PBEsol+D3(BJ) predicts that LiAgB2S4 in I-4 (+1.12% shear strain between [110] and [001]) has an electron effective mass of 0.44 m_e.

SevenNet-l3i5 (machine-learned potential) gives Sc2GeSe in C2/c a ΔE_f of -1.26 eV atom⁻¹.

PBE0 gives LaTlSeTe in P-6m2 (-1.6% biaxial strain in the (0001) plane) a computed electronic band gap of 2.44 eV.

r2SCAN+D3(BJ) predicts that MgSn5O6 in P4mm has a volume of 17.3 A^3/atom.

DFT (r2SCAN) gives Nb2CoZn in P4/mmm a crystallographic density D_x of 8.662 g cm⁻³, a mean nearest-neighbour (NN) spacing of 2.677 Å, a unit-cell edge length a of 2.789 Å, a cell parameter along the c axis of 7.643 Å and a ⟨d_NN⟩ (Nb site, 14-fold coordination) of 2.900 Å.

hybrid DFT (HSE06) predicts that L12 CrPd3 in Pm-3m (+1.6% biaxial strain in the (001) plane) (remark: doubtful) has a volume of 15.0 A^3/atom.

DFT (r2SCAN) gives RbNiF6 in R-3m (on the lattice of RbPdF6) a total magnetic moment per atom of 0.12 μB/atom.

DFT (PBEsol) gives ordered In0.5Al0.5P0.5As0.5 in Pmm2 (+1.5% uniaxial strain along [001]) a ΔE vs. the undeformed cell of 1.034 meV/atom and an axial stress under uniaxial loading (tensile positive) of 0.948 GPa.

DFT (r2SCAN) predicts that Ag8In3Sn in R3m has a ΔE_f of 0.06 eV atom⁻¹.

DFT (r2SCAN) predicts that In5GaAlN7 in R3m (-1.5% uniaxial strain along [0001], other dimensions held) has an electron effective mass of 0.14 m_e.

DFT (PBEsol) gives Zn4O3Te in I-42m (remark: doubtful: the gap is so narrow that the bands may be crossed or inverted) a computed direct gap E_g,dir of 0.187 eV.

HSE06+D3 predicts that carbon ditelluride in Cmce (remark: without LO-TO splitting) has a highest phonon wavenumber at q = 0 (without LO–TO splitting) of 1121 1/cm.

vdW-DF2 predicts that Ta3Mo5 in Imm2 has an average DOS within approximately ±0.2 eV of the Fermi level of 0.499 states/eV per atom.

PET-OMAD-S+D3(BJ) (machine-learned potential) predicts that Na2ZnSiSe4 in I-4 (remark: doubtful: it relaxed to a cell whose proportions differ from the given one's by over 8%) has a volume of 23.6 A^3/atom.

hybrid DFT (HSE06) gives LiLa2FeO6 in R-3 (+1.5% uniaxial strain along [0001]) (remark: not the ground state) a computed electronic band gap of 2.74 eV.

DFT (PBEsol) gives HgZn3S4 in P3m1 (+2% biaxial strain in the (0001) plane) a volume of 21.1 A^3/atom.

HISS predicts that Rh4Au2Ni5 in P-1 (on the lattice of Co2Rh4Ni5) has a computed electronic band gap of 0.00 eV.

r2SCAN+SOC predicts that Zn3SnHg2S6 in P1 has an electron effective mass of 0.32 m_e.

DFT (r2SCAN) predicts that cadmium indate in P-42m has a bulk modulus K of 72 GPa.

MACE-MPA-0 (machine-learned potential) predicts that BaSrSc4O8 in P1 has a ΔE_f of -3.34 eV atom⁻¹.

DFT (r2SCAN) predicts that Ba2LaTaO6 in P2_1/c has a minimum first-shell distance around Ta of 2.004 Å and a first-shell Ta bond distance (max.) of 2.007 Å.

PET-MAD-S 1.6 (machine-learned potential) predicts that Ba3MoO6 in C2/m has a bulk modulus K of 98 GPa.

DFT (r2SCAN) predicts that Pt5Al3 in Pbam has a Debye temperature from elastic constants of 301.8 K.

DFT (PBEsol) gives PbZn2S3 in P3m1 an orientationally averaged effective hole mass (harmonic average) of 0.562 m_e.